Relaxed structures from a DFT study of the Ga vacancy at the Ga core of the Lomer edge dislocation in GaAs (F-43m)

They can include metastable forms and reference structures, such as a clean host or a free molecule. Learned potentials proposed many of the starting structures, and made any amorphous part.

The defect in the dipole's cell (As280Ga279, charge -1), relaxed in r2SCAN:
559
Lattice="19.9079 -20.1493 -2.0116 19.9108 20.1493 1.9971 0 0 16.0337" pbc="T T T"
As 10.619 -5.15 -0.235
Ga 19.958 -18.011 -0.01
As 22.053 -16.574 -0.013
As 18.078 -16.52 -0.01
Ga 24.421 -12.276 -0.009
Ga 20.426 -12.247 -0.009
Ga 16.528 -12.14 -0.008
Ga 12.624 -11.984 -0.005
As 26.503 -10.876 -0.01
As 18.516 -10.754 -0.008
As 22.439 -10.806 -0.01
As 10.615 -10.68 -0.007
As 14.624 -10.676 -0.011
Ga 8.791 -6.631 0.016
Ga 12.444 -6.633 0.016
Ga 16.427 -6.548 -0.022
Ga 20.318 -6.464 -0.015
Ga 24.349 -6.461 -0.012
Ga 28.458 -6.372 -0.012
Ga 32.592 -6.372 -0.013
As 6.824 -5.237 -0.006
As 14.409 -5.237 -0.008
As 18.292 -5.028 -0.014
As 22.277 -5.024 -0.011
As 26.336 -4.974 -0.01
As 34.714 -4.974 -0.012
As 30.525 -4.854 -0.01
Ga 5.595 -0.826 -0.003
Ga 15.635 -0.825 -0.009
Ga 1.573 -0.745 -0.003
Ga 19.658 -0.744 -0.01
Ga 23.706 -0.702 -0.01
Ga 37.345 -0.702 -0.015
Ga 27.807 -0.625 -0.012
Ga 33.244 -0.625 -0.013
Ga 9.414 -1.175 0.074
Ga 11.818 -1.177 0.076
Ga 10.616 -4.112 1.912
As 19.565 -19.409 1.996
Ga 18.289 -15.1 1.994
Ga 22.257 -15.145 1.993
As 20.326 -13.676 1.993
As 24.341 -13.732 1.994
As 16.472 -13.525 1.995
Ga 10.615 -9.356 2.014
Ga 18.5 -9.352 1.992
Ga 22.431 -9.357 1.992
Ga 26.488 -9.384 1.993
Ga 30.525 -9.392 1.992
Ga 14.597 -9.328 1.993
As 8.634 -8.017 1.996
As 12.598 -8.018 1.995
As 16.546 -7.924 1.987
As 20.442 -7.892 1.991
As 24.445 -7.923 1.992
As 28.505 -7.869 1.993
Ga 6.873 -3.87 1.991
Ga 14.36 -3.87 1.989
Ga 18.129 -3.622 1.996
Ga 22.105 -3.594 1.995
Ga 26.206 -3.518 1.994
Ga 34.845 -3.519 1.992
Ga 30.526 -3.357 1.993
As 8.818 -2.53 2.015
As 12.413 -2.532 2.016
As 5.148 -2.215 2.002
As 16.083 -2.214 1.996
As 20.024 -2.15 1.995
As 24.04 -2.122 1.994
As 37.01 -2.122 1.989
As 28.214 -2.028 1.993
As 32.836 -2.028 1.991
Ga 8.19 1.918 2.011
Ga 13.041 1.918 2.008
Ga 4.066 2.088 2
Ga 17.166 2.089 1.993
Ga 21.182 2.139 1.993
Ga 25.123 2.197 1.994
Ga 35.929 2.198 1.988
Ga 28.792 2.672 1.993
Ga 32.259 2.672 1.991
As 10.615 3.118 2.003
As 6.243 3.473 2.003
As 14.988 3.473 2
As 19.087 3.576 1.993
As 23.062 3.628 1.994
As 26.767 3.92 1.993
As 34.284 3.92 1.99
As 30.526 4.267 1.992
Ga 8.597 7.729 2.002
Ga 12.637 7.728 2.001
Ga 16.72 7.873 1.998
Ga 20.715 7.902 1.996
Ga 24.613 8.009 1.993
Ga 28.518 8.164 1.994
As 10.617 9.252 2.001
As 14.638 9.273 1.999
As 18.702 9.342 1.997
As 22.625 9.395 1.994
As 26.517 9.472 1.99
Ga 24.716 13.601 1.98
Ga 16.794 13.688 1.996
Ga 20.824 13.686 1.991
As 18.865 15.126 1.996
As 22.851 15.121 1.99
Ga 19.954 -18.006 4.001
As 22.046 -16.566 4
As 18.075 -16.516 4.001
Ga 24.421 -12.276 3.997
Ga 20.429 -12.249 3.998
Ga 16.534 -12.146 4.001
Ga 12.632 -11.994 4.006
As 26.503 -10.875 3.997
As 18.519 -10.754 3.997
As 22.44 -10.806 3.997
As 10.615 -10.7 4.013
As 14.63 -10.681 3.998
Ga 8.655 -6.684 4.002
Ga 12.575 -6.683 4
Ga 16.476 -6.568 4
Ga 20.346 -6.473 3.999
Ga 24.362 -6.464 3.998
Ga 28.463 -6.372 3.997
Ga 32.588 -6.372 3.997
As 10.615 -5.343 3.995
As 6.745 -5.23 4
As 14.486 -5.23 3.998
As 18.334 -5.038 3.999
As 22.301 -5.027 3.999
As 26.346 -4.975 3.998
As 34.704 -4.975 3.996
As 30.525 -4.853 3.997
Ga 9.402 -1.249 4.007
Ga 11.831 -1.25 4.008
Ga 5.568 -0.826 4.007
Ga 15.662 -0.826 4.002
Ga 1.554 -0.746 4.007
Ga 19.677 -0.745 4
Ga 23.716 -0.703 3.999
Ga 37.335 -0.703 3.994
Ga 27.812 -0.625 3.997
Ga 33.239 -0.625 3.996
As 7.761 0.53 4.008
As 13.469 0.53 4.004
As 3.689 0.691 4.008
As 17.541 0.692 4.002
As 21.575 0.74 4
As 25.614 0.808 3.999
As 35.438 0.809 3.993
As 29.282 1.334 3.997
As 31.77 1.334 3.996
Ga 10.616 4.643 4.006
Ga 6.399 4.917 4.008
Ga 14.833 4.916 4.004
Ga 18.884 5.005 3.999
Ga 22.853 5.049 3.998
Ga 26.68 5.295 3.997
Ga 34.371 5.296 3.995
Ga 30.526 5.568 3.997
As 8.579 6.223 4.005
As 12.653 6.223 4.004
As 16.799 6.417 4.002
As 20.815 6.473 3.999
As 24.668 6.624 3.996
As 28.516 6.825 3.997
As 32.536 6.825 3.995
Ga 14.654 10.765 4.002
Ga 18.711 10.792 3.999
Ga 22.642 10.797 3.994
Ga 26.546 10.821 3.993
As 16.696 12.226 4.001
As 24.596 12.225 3.988
As 12.637 12.28 4.003
As 20.699 12.257 3.996
Ga 23.014 16.526 4.001
Ga 19.037 16.555 4.002
As 21.118 17.999 3.999
As 19.565 -19.409 6.006
Ga 18.29 -15.099 6.007
Ga 22.256 -15.142 6.007
As 20.325 -13.672 6.006
As 24.341 -13.729 6.003
As 16.473 -13.524 6.008
Ga 18.515 -9.363 6.005
Ga 22.439 -9.361 6.003
Ga 26.491 -9.386 6.002
Ga 30.525 -9.393 6.001
Ga 10.615 -9.344 6.008
Ga 14.613 -9.339 6.006
As 8.613 -8.021 6.009
As 12.616 -8.02 6.007
As 16.565 -7.937 6.006
As 20.454 -7.898 6.004
As 24.452 -7.925 6.003
As 28.507 -7.87 6.002
Ga 10.615 -4.033 6.009
Ga 6.857 -3.878 6.01
Ga 14.375 -3.878 6.008
Ga 18.142 -3.626 6.005
Ga 22.114 -3.597 6.004
Ga 26.211 -3.52 6.002
Ga 34.84 -3.52 6
Ga 30.526 -3.359 6.001
As 8.79 -2.512 6.009
As 12.441 -2.514 6.01
As 5.137 -2.218 6.011
As 16.093 -2.218 6.006
As 20.033 -2.151 6.005
As 24.046 -2.122 6.004
As 37.004 -2.122 5.999
As 28.217 -2.027 6.002
As 32.834 -2.028 6
Ga 8.185 1.912 6.011
Ga 13.046 1.913 6.007
Ga 4.058 2.099 6.013
Ga 17.174 2.099 6.006
Ga 21.186 2.143 6.004
Ga 25.124 2.197 6.004
Ga 35.928 2.198 5.998
Ga 28.792 2.672 6.002
Ga 32.26 2.672 6.001
As 10.616 3.117 6.009
As 6.241 3.473 6.011
As 14.99 3.472 6.008
As 19.094 3.584 6.006
As 23.065 3.632 6.005
As 26.767 3.92 6.001
As 34.284 3.92 5.999
As 30.526 4.267 6.001
Ga 8.596 7.729 6.008
Ga 12.637 7.729 6.007
Ga 16.72 7.873 6.005
Ga 20.713 7.9 6.003
Ga 24.607 8.004 6.002
Ga 28.509 8.155 6.005
As 10.617 9.253 6.008
As 14.638 9.274 6.007
As 18.701 9.343 6.004
As 22.622 9.396 5.999
As 26.512 9.468 5.998
Ga 24.666 13.581 6.002
Ga 16.78 13.685 6.007
Ga 20.796 13.676 6.005
As 18.841 15.122 6.005
As 22.807 15.111 6.004
Ga 19.958 -18.01 8.013
As 22.052 -16.572 8.012
As 18.079 -16.519 8.012
Ga 24.422 -12.274 8.008
Ga 20.428 -12.245 8.012
Ga 16.533 -12.143 8.013
Ga 12.632 -11.993 8.009
As 26.504 -10.875 8.007
As 18.518 -10.751 8.015
As 22.44 -10.805 8.01
As 10.615 -10.699 8.004
As 14.629 -10.68 8.015
Ga 8.655 -6.684 8.017
Ga 12.575 -6.683 8.015
Ga 16.476 -6.569 8.012
Ga 20.346 -6.473 8.009
Ga 24.362 -6.464 8.007
Ga 28.463 -6.372 8.006
Ga 32.587 -6.373 8.005
As 10.614 -5.344 8.023
As 6.744 -5.23 8.018
As 14.486 -5.231 8.016
As 18.334 -5.038 8.011
As 22.3 -5.028 8.009
As 26.346 -4.975 8.007
As 34.704 -4.975 8.005
As 30.525 -4.853 8.006
Ga 11.83 -1.251 8.012
Ga 9.401 -1.25 8.011
Ga 5.568 -0.826 8.016
Ga 15.662 -0.826 8.01
Ga 1.554 -0.745 8.017
Ga 19.677 -0.745 8.01
Ga 23.716 -0.703 8.008
Ga 37.335 -0.703 8.004
Ga 27.812 -0.626 8.007
Ga 33.24 -0.625 8.005
As 7.761 0.529 8.014
As 13.469 0.53 8.011
As 3.689 0.691 8.016
As 17.541 0.692 8.009
As 21.575 0.74 8.009
As 25.614 0.809 8.009
As 35.437 0.81 8.003
As 29.281 1.334 8.007
As 31.77 1.334 8.005
Ga 10.616 4.644 8.011
Ga 6.399 4.919 8.013
Ga 14.833 4.917 8.01
Ga 18.885 5.007 8.013
Ga 22.851 5.049 8.01
Ga 26.676 5.29 8.008
Ga 34.375 5.291 8.005
Ga 30.526 5.566 8.006
As 8.579 6.225 8.013
As 12.653 6.225 8.012
As 16.799 6.419 8.012
As 20.816 6.477 8.012
As 24.667 6.625 8.008
As 28.512 6.818 8.007
As 32.54 6.818 8.005
Ga 14.65 10.763 8.012
Ga 18.702 10.787 8.011
Ga 22.627 10.786 8.008
Ga 26.528 10.809 8.007
As 16.69 12.224 8.011
As 24.577 12.212 8.007
As 12.635 12.279 8.012
As 20.687 12.251 8.01
Ga 23 16.522 8.009
Ga 19.028 16.552 8.011
As 21.108 17.998 8.009
As 19.576 -19.415 10.018
Ga 18.288 -15.098 10.015
Ga 22.256 -15.141 10.013
As 20.325 -13.674 10.014
As 24.342 -13.73 10.012
As 16.472 -13.523 10.017
Ga 10.615 -9.356 10.003
Ga 18.499 -9.351 10.021
Ga 22.431 -9.356 10.015
Ga 26.488 -9.384 10.012
Ga 30.525 -9.392 10.011
Ga 14.596 -9.327 10.021
As 8.632 -8.018 10.023
As 12.596 -8.016 10.021
As 16.546 -7.924 10.027
As 20.442 -7.891 10.019
As 24.446 -7.922 10.014
As 28.505 -7.869 10.011
Ga 6.872 -3.87 10.028
Ga 14.359 -3.87 10.026
Ga 18.128 -3.622 10.014
Ga 22.105 -3.594 10.012
Ga 26.206 -3.518 10.011
Ga 34.845 -3.519 10.009
Ga 30.526 -3.357 10.01
As 8.817 -2.53 10.004
As 12.413 -2.532 10.004
As 5.148 -2.215 10.021
As 16.082 -2.214 10.016
As 20.024 -2.15 10.015
As 24.04 -2.122 10.013
As 37.009 -2.122 10.009
As 28.214 -2.028 10.012
As 32.836 -2.028 10.01
Ga 8.189 1.919 10.009
Ga 13.041 1.919 10.006
Ga 4.066 2.09 10.024
Ga 17.166 2.09 10.017
Ga 21.182 2.139 10.016
Ga 25.122 2.196 10.015
Ga 35.93 2.197 10.009
Ga 28.791 2.671 10.012
Ga 32.26 2.671 10.01
As 10.616 3.119 10.015
As 6.243 3.475 10.017
As 14.988 3.474 10.015
As 19.087 3.577 10.018
As 23.062 3.629 10.016
As 26.766 3.918 10.014
As 34.285 3.919 10.011
As 30.526 4.266 10.011
Ga 8.597 7.729 10.018
Ga 12.636 7.729 10.017
Ga 16.719 7.874 10.016
Ga 20.714 7.904 10.017
Ga 24.608 8.005 10.014
Ga 28.51 8.156 10.008
As 10.616 9.253 10.017
As 14.637 9.274 10.017
As 18.7 9.343 10.017
As 22.623 9.398 10.017
As 26.511 9.468 10.016
Ga 24.666 13.581 10.014
Ga 16.78 13.684 10.016
Ga 20.795 13.676 10.015
As 18.841 15.122 10.015
As 22.807 15.111 10.015
Ga 10.615 -4.112 10.106
Ga 9.412 -1.172 11.944
Ga 11.817 -1.176 11.944
Ga 19.958 -18.006 12.018
As 22.05 -16.567 12.017
As 18.078 -16.518 12.018
Ga 24.422 -12.276 12.016
Ga 20.427 -12.247 12.018
Ga 16.527 -12.14 12.021
Ga 12.624 -11.984 12.02
As 26.503 -10.876 12.015
As 18.516 -10.754 12.02
As 22.439 -10.807 12.017
As 10.615 -10.679 12.023
As 14.624 -10.676 12.024
Ga 8.787 -6.634 12.002
Ga 12.439 -6.631 12
Ga 16.426 -6.548 12.035
Ga 20.317 -6.463 12.024
Ga 24.348 -6.46 12.018
Ga 28.458 -6.372 12.016
Ga 32.592 -6.372 12.015
As 6.822 -5.237 12.025
As 14.407 -5.238 12.023
As 18.29 -5.028 12.024
As 22.277 -5.023 12.019
As 26.336 -4.974 12.015
As 34.714 -4.975 12.013
As 30.525 -4.854 12.012
Ga 5.595 -0.825 12.026
Ga 15.634 -0.825 12.02
Ga 1.573 -0.744 12.027
Ga 19.658 -0.744 12.019
Ga 23.705 -0.703 12.018
Ga 37.345 -0.703 12.013
Ga 27.807 -0.626 12.016
Ga 33.244 -0.626 12.014
As 7.742 0.555 12.022
As 13.485 0.552 12.02
As 3.704 0.681 12.033
As 17.525 0.681 12.027
As 21.563 0.734 12.021
As 25.608 0.805 12.019
As 35.443 0.806 12.014
As 29.281 1.331 12.016
As 31.77 1.332 12.014
Ga 10.616 4.644 12.019
Ga 6.401 4.919 12.021
Ga 14.831 4.918 12.018
Ga 18.884 5.008 12.019
Ga 22.853 5.051 12.019
Ga 26.68 5.296 12.016
Ga 34.371 5.297 12.014
Ga 30.526 5.569 12.014
As 8.58 6.225 12.021
As 12.652 6.224 12.021
As 16.798 6.418 12.02
As 20.816 6.475 12.019
As 24.669 6.626 12.018
As 28.516 6.825 12.016
As 32.536 6.826 12.014
Ga 14.654 10.765 12.022
Ga 18.71 10.791 12.022
Ga 22.642 10.798 12.023
Ga 26.544 10.821 12.022
As 16.696 12.226 12.022
As 24.595 12.225 12.028
As 12.636 12.28 12.022
As 20.698 12.257 12.024
Ga 23.013 16.526 12.019
Ga 19.037 16.555 12.019
As 21.118 17.999 12.02
As 10.611 -5.151 12.254
As 19.576 -19.416 14.018
Ga 18.288 -15.098 14.022
Ga 22.256 -15.141 14.021
As 20.324 -13.674 14.021
As 24.342 -13.731 14.02
As 16.471 -13.524 14.023
Ga 18.499 -9.356 14.023
Ga 22.431 -9.358 14.02
Ga 26.487 -9.385 14.019
Ga 30.525 -9.393 14.019
Ga 10.615 -9.321 14.025
Ga 14.575 -9.315 14.023
As 8.633 -7.979 14.027
As 12.597 -7.979 14.024
As 16.544 -7.935 14.023
As 20.441 -7.895 14.021
As 24.444 -7.924 14.02
As 28.504 -7.87 14.019
Ga 7.24 -3.91 14.026
Ga 13.992 -3.911 14.024
Ga 17.968 -3.617 14.022
Ga 22.042 -3.592 14.021
Ga 26.184 -3.52 14.019
Ga 34.866 -3.52 14.017
Ga 30.526 -3.365 14.018
As 9.309 -2.521 14.025
As 11.921 -2.524 14.027
As 5.422 -2.257 14.028
As 15.808 -2.256 14.022
As 19.912 -2.163 14.022
As 23.997 -2.127 14.021
As 37.052 -2.127 14.016
As 28.202 -2.031 14.019
As 32.849 -2.031 14.017
Ga 8.189 1.924 14.028
Ga 13.041 1.924 14.024
Ga 4.064 2.099 14.029
Ga 17.168 2.099 14.022
Ga 21.183 2.143 14.021
Ga 25.123 2.199 14.021
Ga 35.929 2.2 14.016
Ga 28.792 2.672 14.019
Ga 32.259 2.672 14.017
As 10.615 3.12 14.026
As 6.243 3.478 14.027
As 14.988 3.477 14.024
As 19.09 3.582 14.023
As 23.063 3.631 14.022
As 26.768 3.921 14.02
As 34.283 3.921 14.017
As 30.526 4.267 14.018
Ga 8.597 7.728 14.027
Ga 12.636 7.728 14.025
Ga 16.719 7.873 14.024
Ga 20.715 7.902 14.023
Ga 24.613 8.009 14.022
Ga 28.517 8.165 14.019
As 10.616 9.252 14.026
As 14.638 9.273 14.025
As 18.701 9.342 14.024
As 22.625 9.395 14.022
As 26.517 9.472 14.025
Ga 24.715 13.601 14.036
Ga 16.793 13.688 14.027
Ga 20.823 13.685 14.029
As 18.864 15.126 14.025
As 22.849 15.12 14.028
As 7.744 0.552 16.032
As 13.486 0.552 16.028
As 3.705 0.68 16.024
As 17.526 0.681 16.017
As 21.563 0.734 16.021
As 25.608 0.806 16.023
As 35.443 0.806 16.018
As 29.281 1.332 16.022
As 31.77 1.332 16.021
Ga 10.616 4.644 16.032
Ga 6.401 4.918 16.033
Ga 14.832 4.918 16.03
Ga 18.885 5.008 16.027
Ga 22.853 5.051 16.026
Ga 26.682 5.297 16.023
Ga 34.37 5.298 16.021
Ga 30.526 5.57 16.022
As 8.58 6.224 16.031
As 12.652 6.224 16.03
As 16.798 6.418 16.028
As 20.817 6.475 16.026
As 24.669 6.625 16.024
As 28.516 6.827 16.023
As 32.535 6.827 16.021
Ga 14.654 10.764 16.029
Ga 18.711 10.79 16.028
Ga 22.642 10.794 16.025
Ga 26.566 10.834 16.025
As 16.697 12.225 16.028
As 24.598 12.215 16.025
As 12.637 12.279 16.029
As 20.7 12.254 16.027
Ga 23.173 16.531 16.026
Ga 19.099 16.557 16.027
As 21.229 17.985 16.026
